Computed values

According to DFT (PBE), Rb3Bi (P63/mmc) has a lattice constant a of 6.537 Å, a unit cell dimension c of 11.58 Å, a density ρ of 3.605 g/cm3, a mean nearest-neighbor separation of 3.801 Å and a shortest interatomic distance of 3.774 Å. When Rb3Bi (P63/mmc) is measured, a = 6.42, c = 11.46 Å (Na3As type, low-temperature phase, below 503 K). When Rb3Bi (cubic, Fm-3m) is measured, the density is 4.27 g/cm³ (X-ray density).

According to DFT-LDA, the point defect Cd_Ag (site 1 of 2) in Sn2Cu3Ag3 (Pmm2) (under -0.75% of biaxial strain in the (100) plane (on the ordered crystal's own axes), 16.7% Cd) has a lattice constant a of 4.538 Å, a lattice parameter b of 5.672 Å, a unit cell dimension c of 4.853 Å, a mean dopant-site bond length (CN = 12) of 2.866 Å and a relative change in volume per atom of 0.875 %.